{"formula": "[Sr(C2H5O7P2)(H2O)7]⁻(aq)", "case": "dodecahedral, singlet, ligand bound by 1 phosphoryl O, protonated at alcohol O and phosphoryl O; ligand, in any protonation state: 1-hydroxyethane-1,1-diphosphonate", "xc": "B3LYP-D4/C-PCM with 12 explicit outer waters", "average Sr–O bond distance for coordinated phosphoryl groups [Å]": 2.559, "mean Sr–O(water) bond distance [Å]": 2.673, "number of solute–outer water hydrogen bonds with the solute as donor": 6, "number of H-bonds accepted from outer-shell waters": 10}
{"formula": "clean Mo(110)", "case": "C atom (bonded to H and C, and to 3 Mo of the surface; one of 2 alike) of intact adsorbed C2H2, coverage 0.89 per nm²", "xc": "RPBE ΔSCF on r2SCAN+rVV10 geometries", "C 1s core-level binding energy relative to EF (calibrated against one experimental peak) [eV]": 283.62}
{"formula": "clean m-HfO2(001)", "case": "surface Hf atom (bonded to 5 O and H, and to C of the adsorbate; 0.8 Å below the adsorbate-free surface's top heavy atom) beside intact adsorbed AlEt3, coverage 0.95 per nm²", "xc": "r2SCAN on r2SCAN+rVV10 geometries", "remark": "the surface is metastable, as it has a lower form; at best metastable, as a reacted form is lower", "Bader atomic charge q(Hf) in the electronic ground state [e]": 2.56, "QTAIM charge of Hf in the presence of the core hole, including the hole's charge [e]": 2.63}
{"formula": "amorphous multicomponent oxide with In, Ga and Zn cations in a mole ratio of 1:1:2", "case": "Zn atom (bonded to 4 O; 3.39 Å from the defect) at an O vacancy (charge +2; the missing O was bonded to 1 Ga and 3 Zn; nearest metals Zn at 2.1 Å, Zn at 2.3 Å, Ga at 2.9 Å, Zn at 2.9 Å and Zn at 3.4 Å)", "xc": "r²SCAN", "remark": "such values missed their lab check; a learned potential made the glass", "⁶⁷Zn quadrupole coupling C_Q (eQV_zz/h) [MHz]": -10.6, "ηQ": 0.67}
{"formula": "gaseous Ge(hmds)(OH)", "case": "name: (bis(trimethylsilyl)amido)(hydroxo)germanium", "xc": "binary-encounter-Bethe (BEB) theory on G0W0 levels//ωB97X-D3(BJ)", "remark": "this method missed its lab check", "maximum total EI cross section [Å²]": 34.3}
{"formula": "distorted, bare (100) slab of cubic TaN", "case": "surface Ta atom (bonded to 5 N, and to C of the adsorbate; 0.6 Å below the adsorbate-free surface's top heavy atom; one of 2 alike) beside reacted CF (split into C (on N and Ta) and F (on Ta)), coverage 0.65 per nm²", "xc": "PBEsol ΔSCF on r2SCAN+rVV10 geometries", "remark": "its lab check passed, but had no case like this; the thin slab distorts; the surface is metastable, as it has a lower form; the slab is probably too thin, so it may be 0.4 eV off; other products may be lower", "ΔEB(Ta 4f7/2) relative to the substrate line [eV]": -0.10}
{"formula": "sublimation Ga2(C7H10F6NO2)2(Me)4(s) → Ga2(C7H10F6NO2)2(Me)4(g) (C7H10F6NO2 has SMILES COCCNCC([O-])(C(F)(F)F)C(F)(F)F)", "case": "molecular crystal, space group P21/c, 2 formula units per primitive cell, hypothetical packing copied from the In analogue", "xc": "rev-vdW-DF2", "remark": "this method missed its lab check on differences between like compounds; probably too high, as the crystal has no thermal expansion or disorder; the molecule's bonds changed as the crystal relaxed, so its structure may be wrong", "Δ_subS at 298 K and 1 bar [J/(mol K)]": 257}
{"formula": "amorphous SiO2 with 4.1 OH per nm²", "case": "those unreacted O-H bonds that were held in place (2 per cell) around the step O-H* + O-Si(nPr)Cl2* → (O)2Si(nPr)Cl* + HCl (earlier: Si(nPr)Cl3 binds at O-H and loses Cl as HCl), 1.5 nm² cell", "xc": "finite-field PBEsol", "remark": "not checked against measurements; one small patch, and a learned potential made the glass; each bond is taken as a local mode", "total stretching-mode intensity IIR before the reaction step (surface-normal field) [km/mol]": 15}
{"formula": "B3-type ZnO:Ge with cation-site occupancies of 2.08% Ge and 2.08% compensating vacancies", "case": "stress-free, one quasi-random Zn46GeO48 cell", "xc": "r2SCAN+rVV10", "mean net Bader charge of Zn [e]": 1.28, "mean net Bader charge of Ge [e]": 2.42, "mean net Bader charge of O [e]": -1.28}
{"formula": "Si(100)-(2×1), with one H on each dimer atom", "case": "etch step (*Si)2(*SiH)SiF + F(g) → (*Si)(*SiH)SiF2 + *Si• (F• breaking the Si-Si back bond), 1.18 nm² cell", "xc": "r2SCAN+rVV10", "remark": "not checked against measurements", "product energy with respect to the separated reactants [eV]": -3.75}
{"formula": "SiN(CH2CH(CH3)(O))(CH3)2 adsorbed on Ni(111)", "xc": "RPBE//rev-vdW-DF2", "remark": "the same calculation in rev-vdW-DF2 missed its lab check", "formation energy with respect to gaseous CH4, H2O, NH3, SiH4 and H2 [eV]": 5.66}
{"formula": "amorphous InGaZnO4 with 6.9 OH groups/nm²", "case": "Ti atom (in C6H15O3Ti; bonded to 3 O, and to 2 O of the surface) of the adsorbed product of the step O-Ti(OiPr)3* + H2O → O-Ti(OH)(OiPr)2* + iPrOH (earlier: Ti(OiPr)4 binds at O-H and loses OiPr as iPrOH), coverage 0.86 per nm²", "xc": "PBEsol ΔSCF on r2SCAN+rVV10 geometries", "remark": "not checked against measurements; one small patch, and a learned potential made the glass; the surface is metastable, as it has a lower form; the product may have lower forms; less sure for a transition metal in a compound", "core-level Ti 2p3/2 binding-energy shift (relative to Ti bonded to 4 O in gaseous Ti(OiPr)4) [eV]": -0.16}
{"formula": "lone Al adatom on TiN(111) with F filling all the sites that the next N layer would occupy", "xc": "rev-vdW-DF2", "remark": "the same calculation in r2SCAN+rVV10 missed its lab check on metal adatoms; the adatom is metastable, as it's lower once it enters or rearranges the surface; an idealized termination", "atomic adsorption energy with respect to the isolated atom (negative means binding) [eV]": -1.300}
{"formula": "zinc-blende AlP", "sg": "F-43m", "case": "Ag on Al's site", "xc": "DD-RSH-CAM", "remark": "less sure for a partly filled d or f shell", "transition level ε(+/0) measured from the VBM [eV]": 0.39, "transition level ε(+/0) measured down from the CBM [eV]": 2.10, "transition level ε(0/-) measured from the VBM [eV]": 1.02, "transition level ε(0/-) measured down from the CBM [eV]": 1.47, "transition level ε(-/2-) measured from the VBM [eV]": 1.50, "transition level ε(-/2-) measured down from the CBM [eV]": 0.99}
{"formula": "CH2NH adsorbed on η2-CuAl(001) terminated by Al and Cu (axes b < c < a)", "xc": "detailed balance with unit sticking on RPBE//rev-vdW-DF2", "remark": "the same calculation in rev-vdW-DF2 missed its lab check on binding energies", "log10 of the desorption rate constant in s⁻¹ at 200 °C": 2.6, "log10 of the desorption rate constant in s⁻¹ at 300 °C": 5.3, "log10 of the desorption rate constant in s⁻¹ at 400 °C": 7.1}
{"formula": "NH3* + O* → NH2* + OH* on the Si-terminated HfSi(210) surface (b < c < a)", "xc": "optB88-vdW//rev-vdW-DF2", "remark": "not checked against measurements", "energy of reaction with all species adsorbed separately [eV]": 0.94}
{"formula": "reaction Cu(dmap)2* → Cu(dmap)* + dmap* on Al-terminated θ-CuAl2(001) precovered with 2.7 CH3CH(CH2)CH3 per nm²", "case": "1.83 nm² cell, dmap: 1-dimethylamino-2-propoxide", "xc": "harmonic transition-state theory on RPBE//rev-vdW-DF2", "remark": "the surface itself rearranges; the layer rearranges into a higher form than its reference, and a lower one may exist; the search may have missed a lower arrangement of the layer; may be too fast, as any rise to the separated fragments isn't counted", "200 °C forward rate constant, log10(k/s⁻¹)": 12.3, "300 °C forward rate constant, log10(k/s⁻¹)": 12.3, "400 °C forward rate constant, log10(k/s⁻¹)": 12.3}
{"formula": "C", "sg": "Fd-3m", "case": "substitutional Si impurity paired with a substitutional N impurity (Si_C–N_C), charge 0, Cs symmetry", "xc": "HSE06 at r2SCAN's lattice", "⟨d(N–C)⟩ over 2 C neighbors of the defect N [Å]": 1.434}
{"formula": "4H-SiC", "sg": "P63mc", "case": "Mg incorporated on the Si sublattice paired with Be incorporated on the Si sublattice (Mg_Si–Be_Si), 4H polytype, charge -2, on the Si site with 4 C at 1.88 to 1.89 Å, atom: C with 1 Be at 1.77 Å, 2 Si at 1.84 to 1.85 Å and 1 Mg at 2.18 Å, 1.8 Å from the defect", "xc": "r2SCAN ΔSCF", "remark": "such values missed their lab check; the ground state's spin is unsure", "C 1s BE shift due to initial-state effects, relative to the same lattice site in the pristine bulk [eV]": -0.52}
{"formula": "β-Si3N4(0001) (F: 6.0 nm⁻², NH: 6.0 nm⁻²)", "case": "etch step (*N)2(*NH)SiF + HF(g) + NH3(g) → (*N)(*NH)SiF2 + *NH + NH3(g) (HF breaking the Si-N back bond (to *N), with NH3 as the proton's relay), 1.50 nm² cell", "xc": "transition-state theory on rev-vdW-DF2//r2SCAN+rVV10", "remark": "r2SCAN+rVV10 missed its lab check on barriers", "common logarithm of the rate coefficient in s⁻¹ for crossing the barrier from the adsorbed state at 25 °C": -8.1, "common logarithm of the rate coefficient in s⁻¹ for crossing the barrier from the adsorbed state at 250 °C": 0.4, "common logarithm of the rate coefficient in s⁻¹ for crossing the barrier from the adsorbed state at 600 °C": 5.0}
{"formula": "gaseous CoCl(tmeda)", "case": "name: chloro(tetramethylethylenediamine)cobalt", "xc": "G0W0@ωB97X-D3(BJ)//ωB97X-D3(BJ)", "remark": "not checked against measurements", "binding energy of occupied level 19 counted down from the HOMO, degenerate levels counted once [eV]": 13.0, "binding energy of occupied level 20 counted down from the HOMO, degenerate levels counted once [eV]": 13.6, "binding energy of occupied level 21 counted down from the HOMO, degenerate levels counted once [eV]": 13.6, "binding energy of occupied level 22 counted down from the HOMO, degenerate levels counted once [eV]": 14.1, "binding energy of occupied level 23 counted down from the HOMO, degenerate levels counted once [eV]": 14.6, "binding energy of occupied level 24 counted down from the HOMO, degenerate levels counted once [eV]": 14.9}
{"formula": "hydroxylated (0001) surface of α-Al2O3 with a bridging OH coverage of 15.3 per nm²", "case": "ordered monolayer of the aminosilane C15H36N2Si (O-H* + R-SiMe2(NMe2) → O-SiMe2R* + HNMe2, R = 11-aminoundecyl), 2.56 molecules per nm², 2 per cell", "xc": "rev-vdW-DF2", "remark": "this kind of calculation missed its lab check; such tilts were far too large", "average chain tilt angle with respect to the surface normal [deg]": 57.5}
{"formula": "beta-Ga2O3", "sg": "C2/m", "case": "S incorporated on the O sublattice paired with Be incorporated on the Ga sublattice (S_O–Be_Ga), charge 0, spin 1/2, on the Ga site with 4 O at a mean 1.84 Å and the O site with 3 Ga at a mean 1.91 Å, about Cs symmetry, nucleus: S with 1 Be at 2.17 Å and 2 Ga at 2.32 Å, part of the defect and with the most spin", "xc": "HSE06", "remark": "this charge is never the stable one; the isotropic part lacks core polarization", "smallest-magnitude principal component of A(³³S) [MHz]": -54.8, "principal component of A(³³S) with the second-largest magnitude [MHz]": -55.9, "largest-magnitude principal value of the ³³S hyperfine tensor [MHz]": 170}
{"formula": "reaction Ir(C2H4)2(Cp)* + O* → Ir(cyclo[CCHCHCHCH])(C2H4)2* + OH* on Ir(111) precovered with 7.4 O per nm²", "case": "1.61 nm² cell", "xc": "r2SCAN+rVV10//rev-vdW-DF2", "remark": "the same calculation in rev-vdW-DF2 missed its lab check on clean surfaces' barriers", "E_act vs. separately adsorbed reactants [eV]": 0.95}
{"formula": "rutile GeO2", "sg": "P42/mnm", "case": "Os incorporated on the Ge sublattice (Os_Ge), net spin 0 μB at charge +2 and 1 μB at charge +1", "xc": "HISS", "remark": "a lower electronic state was found; such barriers missed their lab check, and real ones can be far lower", "classical hole capture barrier at charge +1 from the configuration coordinate diagram [eV]": 0.02, "Marcus-theory energy barrier to hole capture, initial charge +1 [eV]": 0.02}
{"formula": "adsorption of CO on GaAs(100)-(2×2) with As–As dimers, each bonded to one H", "case": "coverage 0.78 per nm², intact", "xc": "RPBE-D3//r2SCAN+rVV10", "remark": "not checked against measurements", "Ead (negative values indicate attraction to the surface) [eV]": -0.20}
{"formula": "(100)-(2×1) Si0.5Ge0.5 with one H on each dimer atom", "case": "etch step H2O2(g) → H2O (near the surface, with no covalent bond to it) + O (on the site's own Ge and its neighbour Si), with the surface's Ge-Si (the named bond) parted (the first reaction of H2O2 near the Ge-Si dimer bond of (*Si)2(*SiH)GeH), near the site: one Si atom starts bonded to H at 1.49, Ge at 2.38, Ge at 2.39, Ge at 2.44 Å, 1.22 nm² cell", "xc": "HSE06-D3(BJ)//r2SCAN+rVV10", "remark": "r2SCAN+rVV10 missed its lab check on barriers; another bond may react more easily; one random arrangement of the alloy", "activation energy from the adsorbed state [eV]": 1.06, "energy of the transition state relative to the isolated reactants [eV]": 0.84, "reverse activation energy [eV]": 5.42, "overall barrier height, max(Ej − Ei) for state j after state i [eV]": 1.06}
{"formula": "ordered Hf0.5Zr0.5O2", "sg": "Pc", "case": "S incorporated on the O sublattice (S_O), on the O site with 2 Hf + 1 Zr neighbours at a mean 2.11 Å, net spin 1 μB at charge +1 and 0 μB at charge 0", "xc": "r²SCAN", "remark": "one charge is never the lowest (negative U); such energies were too low in their lab check", "vertical emission energy for radiative electron capture at charge state +1 [eV]": 2.69, "vertical photoionization energy for electron emission from charge state 0 [eV]": 4.37}
{"formula": "SiO2 layer on the (1-100) surface of GaN", "case": "N vacancy (charge -1; 3.4 Å into the GaN from the interface; nearest its centre are Ga at 1.8 Å, Ga at 1.9 Å and Ga at 1.9 Å) in a stack", "xc": "PBEsol on HSE06 geometries", "remark": "atoms' shifts narrowly missed their lab check; one small model of the interface", "initial-state Ga 2p binding energy shift due to the defect, for a single atom 1.8 Å from the defect centre [eV]": -0.30, "defect-induced initial-state Ga 2p binding-energy shift for one atom 1.9 Å from the defect center (lower-valued of 2 site types at that distance) [eV]": -0.53, "mean initial-state Ga 2p core-level shift (CLS) in binding energy due to the defect for 2 atoms at 1.9 Å from its centre (higher in value of 2 inequivalent sets there) [eV]": -0.43, "initial-state N 1s binding energy shift due to the defect, for a single atom 3.0 Å from the defect centre [eV]": -0.26, "mean initial-state N 1s core-electron binding energy shift (ΔCEBE) induced by the defect on 4 atoms lying 3.1 Å from its centre [eV]": -0.28, "initial-state Ga 2p binding energy shift due to the defect, for a single atom 3.2 Å from the defect centre [eV]": -0.44}
{"formula": "amorphous gallium zinc oxide with an atomic Ga:Zn ratio of 5:1", "case": "60 Ga atoms, defect-free, quenched sample 5", "xc": "LAK on r2SCAN geometries", "remark": "such values missed their lab check; a learned potential made the glass", "average absolute nuclear quadrupole coupling constant C_Q of ⁷¹Ga across all sites [MHz]": 16.8, "site-averaged magnitude of the ⁷¹Ga NMR quadrupolar coupling C_Q (37 sites with 4 O in the first coordination shell) [MHz]": 16.8, "site-averaged magnitude of the ⁷¹Ga NMR quadrupolar coupling C_Q (22 sites with 5 O in the first coordination shell) [MHz]": 16.8}
{"formula": "polar orthorhombic (Pca21) ZrO2 with Lu on 6.25% of the cation sites and compensating vacancies on 1.56% of the O sites", "case": "clamped to the polar phase's (001) plane at -2% biaxial strain, in its own lowest orientation, one quasi-random Zr30Lu2O63 cell", "xc": "LDA", "remark": "not checked against measurements", "ΔE relative to the polar Pca2_1 film [meV per formula unit]": -25.6}
{"formula": "polar orthorhombic (Pca21) Hf0.5Zr0.5O2 with Y on 3.12% of the cation sites and F on 1.56% of the anion sites", "case": "stress-free, one quasi-random Zr16Hf15YO63F cell, single domain, axis 1 the long one and 3 along the polarization as counted from fluorite", "xc": "r²SCAN", "remark": "not checked against measurements", "piezoelectric strain coefficient d33 [pm/V]": -1.7, "piezoelectric strain coefficient d31 [pm/V]": -3.6, "piezoelectric strain coefficient d32 [pm/V]": -2.3, "piezoelectric strain coefficient d15 [pm/V]": -3.4, "piezoelectric strain coefficient d24 [pm/V]": 7.5, "d33,f piezo coefficient of a clamped thin film (c-axis direction) [pm/V]": -3.47}